Simulation summary

Within r2SCAN+rVV10, C5H3CuN5O2 (space group C2/c, no. 15) is found to have a computed E_gap of 0.85 eV. Ti2NbPt (space group P4_2/mmc, no. 131) was studied in r²SCAN, where its dNN(Ti–Ti) equals 2.52 angstrom, its dNN(Nb–Nb) equals 2.54 angstrom and its closest Ti–Pt contact distance equals 2.84 angstrom. TiTaV2Ge2 (space group P4mm) was studied in r²SCAN, where its average volume per atom equals 15.1 Å³ per atom. Tl2CaPbO6 (space group R3, no. 146) was studied in r²SCAN, where its E above hull equals 18 meV/atom, its E_coh equals 3.97 eV atom⁻¹, its density ρ equals 8.66 g/cc and its heat of formation with spin-orbit effects included equals -1.312 eV atom⁻¹. BaPuPt2As2 (space group P-3m1, no. 164) was studied in r²SCAN, where its abs(m_spin) on Pu (SOC) equals 4.56 μ_B. LaRu2IrB2 (space group Cmmm) was studied in r²SCAN, where its N(EF) including spin-orbit coupling equals 0.52 per eV per atom and its cohesive energy with SOC equals 6.37 eV atom⁻¹. CsRbSiS3 (space group C2/m, no. 12) was studied in r2SCAN+rVV10, where its effective hole mass along a direction 4° from the a axis equals 3.2 m₀, its mh* (∥ b) equals 9.4 m₀ and its effective mass of holes at 4° to the ab-plane normal equals 13 m₀. Rb6ICl5 (space group C2/m) was studied in HSE06, where its computed E_gap equals 5.46 eV. ZrWB2 (space group Amm2, no. 38) was studied in r²SCAN, where its CIELAB lightness L* equals 78, its CIE a* equals 0.00, its CIE 1976 b* coordinate equals 7 and its C*ab equals 7. BaPdSi (space group P2_1/c, no. 14) was studied in r²SCAN, where its average volume per atom equals 25.8 Å³ per atom. CsICl6 (space group C2/c, no. 15) was studied in r2SCAN+rVV10, where its 46 component of the elastic stiffness tensor in Voigt notation equals 0.3 GPa. Within r²SCAN, BaMgIn3 (space group I-4m2, no. 119) is found to have a formation enthalpy of -0.50 eV atom⁻¹. Within r²SCAN, LaAu2ZnAl2 (space group P-3m1) is found to have a formation enthalpy of -0.61 eV atom⁻¹. Hf2MoRu (space group P4/mmm) was studied in r²SCAN, where its plasma frequency equals 6.37 eV, its rms electron group velocity at EF equals 6.15 ×10⁵ m/s, its product of resistivity and mean free path equals 7.74 ×10⁻¹⁶ Ω m², its lowest Drude plasma frequency equals 6.03 eV, its maximum plasma frequency equals 6.54 eV and its ρλ along the most favorable axis equals 7.15 ×10⁻¹⁶ Ω m². Within r²SCAN, Sr3Ir4Ga4 (space group I-43m) is found to have a closest Ir–Ga contact distance of 2.42 angstrom and a closest Sr–Ga contact distance of 3.18 angstrom. CePS4 (space group I4_1/acd, no. 142) was studied in r²SCAN, where its magnetic moment equals 0.00 μB per atom.